tetragonal Ga2GeZr (P4/mmm)
functional: MS-B86bl
electronic DOS in a window of about ±0.2 eV centered on the Fermi energy: 0.444 states/eV per atom

trigonal AgInNi2Sb (P3m1)
functional: r²SCAN
electronic DOS in a window of about ±0.2 eV centered on the Fermi energy: 0.343 states/eV per atom
isotropically averaged Drude plasma energy: 4.842 eV
ħω_p,ab: 5.440 eV
ħω_p,c: 3.337 eV
orientation-averaged ρλ product: 14.53 10⁻¹⁶ Ω m²
ρ0λ within the basal plane: 12.01 10⁻¹⁶ Ω m²

rhombohedral NiPdSn4 (R-3m), on the lattice of CoNiSn4
functional: HSE06
electronic DOS in a window of about ±0.2 eV centered on the Fermi energy: 0.280 states/eV per atom

cubic Cu4MgY (F-43m)
functional: r2SCAN+rVV10
electronic DOS in a window of about ±0.2 eV centered on the Fermi energy: 0.418 states/eV per atom

tetragonal CoLaP (I4_1md)
functional: PBEsol+SOC
electronic DOS in a window of about ±0.2 eV centered on the Fermi energy: 1.033 states/eV per atom

HfZrTiTe6 (P3m1)
functional: rev-vdW-DF2
electronic DOS in a window of about ±0.2 eV centered on the Fermi energy: 0.388 states/eV per atom

rhombohedral CMgSc2 (R-3m), on the lattice of MgSc2O
functional: r²SCAN
electronic DOS in a window of about ±0.2 eV centered on the Fermi energy: 0.646 states/eV per atom
Fermi velocity averaged over the Fermi surface: 2.577 10⁵ m/s
isotropically averaged Drude plasma energy: 2.947 eV
ħω_p,ab: 3.521 eV
ħω_p,c: 1.126 eV
orientation-averaged ρλ product: 19.50 10⁻¹⁶ Ω m²

rhombohedral CdSnTe2 (R-3m)
functional: LDA
electronic DOS in a window of about ±0.2 eV centered on the Fermi energy: 0.284 states/eV per atom
Fermi velocity averaged over the Fermi surface: 6.030 10⁵ m/s

cubic SiV (P2_13)
functional: MGGAC
electronic DOS in a window of about ±0.2 eV centered on the Fermi energy: 0.419 states/eV per atom

CuGaSn (F-43m), on the lattice of NiGaSn
functional: GGA-PBEsol
electronic DOS in a window of about ±0.2 eV centered on the Fermi energy: 0.319 states/eV per atom
Fermi velocity averaged over the Fermi surface: 11.46 10⁵ m/s

Pd5Al3 (Cmmm), on the lattice of Ni5Al3
functional: rMS-RPBEl
electronic DOS in a window of about ±0.2 eV centered on the Fermi energy: 0.268 states/eV per atom

tetragonal RhVZn (P4/nmm), -3% biaxial strain in the (001) plane, other dimensions held
functional: optB88-vdW
remark: doubtful: the average over energy may be far from the value at the Fermi level itself, and can even change the other way
electronic DOS in a window of about ±0.2 eV centered on the Fermi energy: 0.615 states/eV per atom

tetragonal GeHf2 (I4/mcm), +4.5% uniaxial strain along [100]
functional: MS0
remark: doubtful
electronic DOS in a window of about ±0.2 eV centered on the Fermi energy: 0.355 states/eV per atom

tetragonal CuIrNi (I4mm), on the lattice of CoNiCu
functional: GGA-PBEsol
electronic DOS in a window of about ±0.2 eV centered on the Fermi energy: 1.086 states/eV per atom
Fermi velocity averaged over the Fermi surface: 3.033 10⁵ m/s

tetragonal Ag2CuPt5 (I4/mmm)
functional: rMS-RPBEl
remark: doubtful: the k-mesh, or the interpolation on it, may be too coarse
electronic DOS in a window of about ±0.2 eV centered on the Fermi energy: 0.746 states/eV per atom

trigonal In3Pd2 (P-3m1), +1% uniaxial strain along [11-20]
functional: GGA-PBEsol
electronic DOS in a window of about ±0.2 eV centered on the Fermi energy: 0.299 states/eV per atom
strain-induced change in total energy: 0.613 meV/atom
uniaxial stress (tension positive): 0.924 GPa

cubic CoLa3Sn (Pm-3m), +1.6% biaxial strain in the (111) plane
functional: LDA
electronic DOS in a window of about ±0.2 eV centered on the Fermi energy: 0.772 states/eV per atom
strain-induced change in total energy: 4.829 meV/atom
direction-averaged in-plane stress σip (positive for tension): 1.696 GPa

cubic Mo2TaTi (F-43m)
functional: LDA
electronic DOS in a window of about ±0.2 eV centered on the Fermi energy: 1.013 states/eV per atom
Fermi velocity averaged over the Fermi surface: 5.546 10⁵ m/s

orthorhombic Ag2In (Cmcm), +1.5% biaxial strain in the (001) plane
functional: v2-sregTM
electronic DOS in a window of about ±0.2 eV centered on the Fermi energy: 0.272 states/eV per atom

monoclinic MoSnTe4 (Cm)
functional: r²SCAN
electronic DOS in a window of about ±0.2 eV centered on the Fermi energy: 0.520 states/eV per atom

CrNi5 (Cmmm)
functional: r2SCAN+rVV10
electronic DOS in a window of about ±0.2 eV centered on the Fermi energy: 1.028 states/eV per atom
spin polarisation near the Fermi level: 5.32 %
maximum atom-resolved spin moment: 2.431 μ_B

cubic Gd3OSc (Pm-3m), at 1.5 GPa
functional: WC
remark: not the ground state
electronic DOS in a window of about ±0.2 eV centered on the Fermi energy: 0.977 states/eV per atom
spin polarisation near the Fermi level: -28.67 %
maximum atom-resolved spin moment: 6.982 μ_B

tetragonal CdNbPt2 (P4/mmm)
functional: r2SCAN+rVV10
electronic DOS in a window of about ±0.2 eV centered on the Fermi energy: 0.377 states/eV per atom
Fermi velocity averaged over the Fermi surface: 6.588 10⁵ m/s

rhombohedral AsGa2N (R3m), at 12 GPa
functional: WC
electronic DOS in a window of about ±0.2 eV centered on the Fermi energy: 0.130 states/eV per atom